Calculated properties

| crystal | symmetry | case | functional | remark | result |
|---|---|---|---|---|---|
| WTe<sub>3</sub>Se<sub>8</sub> | R-3m | pressure: 1 GPa | r2SCAN+rVV10 | - | cell volume per atom 26.3 Å3/atom |
| AlB<sub>2</sub>N<sub>3</sub> | Imm2 | +2% biaxial strain in (010), no Poisson relaxation | DFT-r2SCAN | - | E<sub>strain</sub> 12.47 meV atom⁻¹; mean in-plane stress σ<sub>∥</sub> (positive = tensile) 13.83 GPa |
| D022 NbPd3 | I4/mmm | +3.6% shear strain between [110] and [001] | PET-MAD-S 1.6 (machine-learned potential) | - | E<sub>strain</sub> 6.341 meV atom⁻¹; σ<sub>shear</sub> 3.691 GPa |
| RaTiO3 | Pm-3m | - | DFT (LDA) | - | direction-averaged hole mass m<sub>h</sub> (harmonic mean) 0.534 m_e; Voigt–Reuss–Hill shear modulus 119.5 GPa; E<sub>Hill</sub> 296.2 GPa; elastic tensor component C<sub>11</sub> 323.9 GPa; elastic tensor component C<sub>12</sub> 122.7 GPa |
| Zr<sub>2</sub>WV<sub>3</sub> | R-3m | in the Zr<sub>2</sub>WMo<sub>3</sub> lattice | vdW-DF2 | - | calculated band gap 0.00 eV |
| GaAl<sub>2</sub>PAs<sub>2</sub> | I-4m2 | under uniaxial strain of -1% in the [001] direction | DFT-r2SCAN | - | E<sub>strain</sub> 0.589 meV atom⁻¹; longitudinal stress in uniaxial tension (+) or compression (−) -0.831 GPa |
| Hf<sub>2</sub>NbC<sub>2</sub>N | I4mm | - | PET-OMAD-S (machine-learned potential) | - | cell volume per atom 11.5 Å3/atom |
| MnIrCo<sub>4</sub> | F-43m | - | DFT-r2SCAN | doubtful: two programs disagree under PBEsol | degree of spin polarisation around E<sub>F</sub> -63.89 % |